First-principles data

Al2Ti3S6Br6 [P-31m] was studied in r2SCAN+rVV10, where its ΔE_f equals -1.4 eV/atom.
TlOF [P4/nmm] was studied in DFT (PBE), where its ΔE_f equals -1.1 eV/atom.
Within r2SCAN meta-GGA, Ba4Al3B3O13 [P-43n] is found to have a ΔE_f of -3.0 eV/atom.
Sr3Os2Tc2O12 [R32] was studied in r2SCAN meta-GGA, where its ΔE_f equals -2.0 eV/atom.
Within r2SCAN meta-GGA, Na3Co2SiO6 [C2/m] is found to have a ΔE_f of -1.9 eV/atom.
Within r2SCAN+rVV10, Sr2UF8 [I4/mmm] is found to have a ΔE_f of -4.1 eV/atom.
Within r2SCAN meta-GGA, Na3Cu(PO4)2 [C2/m] is found to have a ΔE_f of -2.1 eV/atom.
Within DFT (PBE), KLaH3 [P4/nmm] is found to have a ΔE_f of -0.3 eV/atom.
Within r2SCAN meta-GGA, SrZnGe [P-6m2] is found to have a ΔE_f of -0.6 eV/atom.
Within r2SCAN+rVV10, PaRhP [P63/mmc] is found to have a ΔE_f of -1.2 eV/atom.
Within r2SCAN meta-GGA, LiBi2AuSe4 [C2/c] is found to have a ΔE_f of -0.5 eV/atom.
Within DFT (PBEsol), Nd(OH)3·H2O [Pnma] is found to have a ΔE_f of -1.7 eV/atom.
Within DFT (PBE), Be12C3N4 [R3] is found to have a ΔE_f of -0.6 eV/atom.
CsLi2TaS4 [Ama2] was studied in DFT (PBE), where its ΔE_f equals -1.3 eV/atom.
Within r2SCAN+rVV10, KCuI2 [C2/m] is found to have a ΔE_f of -0.8 eV/atom.
Lu2Sc2ReNi3 [Pn-3m] was studied in r2SCAN meta-GGA, where its ΔE_f equals -0.3 eV/atom.
potassium pentafluoromanganate(III) (K2MnF5) [C2/c] was studied in r2SCAN+U+rVV10, where its ΔE_f equals -3.0 eV/atom.
Within r2SCAN meta-GGA, Sc2PtSi2 [C2/m] is found to have a ΔE_f of -1.1 eV/atom.
Within r2SCAN meta-GGA, Ti2RuBe [Fm-3m] is found to have a ΔE_f of -0.4 eV/atom.
SrPb2Cl6 [P3] was studied in r2SCAN+rVV10, where its ΔE_f equals -1.9 eV/atom.
NdNi2Si2 [I4/mmm] was studied in r2SCAN meta-GGA, where its ΔE_f equals -0.8 eV/atom.
Mn5Sb2O12 [I4_1/acd] was studied in r2SCAN meta-GGA, where its ΔE_f equals -1.8 eV/atom.
Na2AlMoF6 [I4/mmm] was studied in r2SCAN+U, where its ΔE_f equals -2.7 eV/atom.
K2Na13Bi5 [I4/mmm] was studied in r2SCAN+rVV10, where its ΔE_f equals -0.5 eV/atom.
Within r2SCAN meta-GGA, BaMg4GeAs2 [P4/mmm] is found to have a ΔE_f of -0.8 eV/atom.
Within r2SCAN+U, MgMoO3(SeO3) [P6_3] is found to have a ΔE_f of -1.8 eV/atom.
HfRhAl [Pnma] was studied in r2SCAN meta-GGA, where its ΔE_f equals -0.9 eV/atom.
Within DFT (PBE), NaOH [Pnma] is found to have a ΔE_f of -1.3 eV/atom. Experimentally, NaOH (rhombic, Cmcm) has a formation enthalpy of -1.47 eV/atom (298 K).
ScRuZn [Cmcm] was studied in r2SCAN meta-GGA, where its ΔE_f equals -0.4 eV/atom.
Within DFT (PBE), GdPt9 [R-3m] is found to have a ΔE_f of -0.3 eV/atom.
Lu2Mo2O7 [I4_1/a] was studied in r2SCAN+U, where its ΔE_f equals -2.9 eV/atom.
Within r2SCAN+rVV10, CsPbClF2 [P4/mbm] is found to have a ΔE_f of -2.4 eV/atom.